| Crystal | Space group | Case | Theory | Result |
|---|---|---|---|---|
| BiIn3Se | P21/m | - | HISS+SOC | computed band gap 0.00 eV |
| Zn2Cd3S3Te2 | Cm | Hg atom occupying a Cd lattice site (Hg_Cd) (site 2 of 3), 1 in 9 | r²SCAN | lattice constant a 13.98 Å; lattice constant b 4.208 Å; lattice constant c 10.31 Å; mean distance from the doped site to its 4 nearest neighbours 2.649 Å; change in volume per atom 0.130 % |
| BiSn2Ga | I-42d | - | MACE-MPA-0 (machine-learned potential) | formation energy 0.06 eV per atom |
| hexagonal SnTi3 | - | Cu atom occupying a Sn lattice site (Cu_Sn), 1 in 6 | GGA-PBEsol | density of states within about 0.4 eV of the Fermi level 1.187 states/eV per atom |